{"compound": "RuB2", "space_group": "Pmmn", "method": "r2SCAN meta-GGA", "DOS near E_F (about ±0.4 eV) [states/eV per atom]": 0.229}
{"compound": "1T-PtSe2", "space_group": "P-3m1", "method": "DFT-LDA", "DOS near E_F (about ±0.4 eV) [states/eV per atom]": 0.276}
{"compound": "BiRuO3", "space_group": "R3c", "system": "Sn_Bi defect, 1 in 6", "method": "DFT (PBE)", "remark": "doubtful", "DOS near E_F (about ±0.4 eV) [states/eV per atom]": 0.519}
{"compound": "Ru5Ir", "space_group": "R32", "method": "r2SCAN meta-GGA", "DOS near E_F (about ±0.4 eV) [states/eV per atom]": 0.805}
{"compound": "Nb2Sn2S5Se3", "space_group": "Cm", "method": "r2SCAN+rVV10", "remark": "doubtful: the average over energy may be far from the value at the Fermi level itself, and can even change the other way", "DOS near E_F (about ±0.4 eV) [states/eV per atom]": 0.342}
{"compound": "In2GaSb3", "space_group": "P3m1", "system": "Sb_In[0] defect (site 1 of 2), 24-atom cell", "method": "DFT (PBE)", "DOS near E_F (about ±0.4 eV) [states/eV per atom]": 0.153}
{"compound": "RuPtNi2Si4", "space_group": "Pm", "method": "DFT-LDA", "DOS near E_F (about ±0.4 eV) [states/eV per atom]": 0.322}
{"compound": "Sc7Cl10", "space_group": "C2/m", "system": "H_i[0] defect, 51-atom cell", "method": "DFT (PBEsol)", "DOS near E_F (about ±0.4 eV) [states/eV per atom]": 0.542}